First-principles data

formula, space group, case, theory, remark, "Ea of Hf net-transport diffusivity (not tracer) at 300 °C, ∥ c [eV]", "lg D of Hf parallel to c at 100 °C, mass-transport diffusivity rather than tracer diffusivity, D in cm² s⁻¹", "lg D of Hf parallel to c at 300 °C, mass-transport diffusivity rather than tracer diffusivity, D in cm² s⁻¹", "lg D of Hf parallel to c at 400 °C, mass-transport diffusivity rather than tracer diffusivity, D in cm² s⁻¹", "frequency factor D0 for net transport of hafnium along c, as distinct from tracer diffusion [cm²/s]", activation volume ΔV* of the net-transport diffusion coefficient of Hf along c (not the tracer coefficient) [atomic volumes]
Al3Hf, "I4/mmm, tetragonal", "D0_22-ordered, no deviation from stoichiometry", r²SCAN + transition-state theory with r²SCAN vibrations, this method missed its lab check on diffusion in compounds; a lower path may exist, 4.58, -62.4, -40.8, -34.8, 0.3, 0.85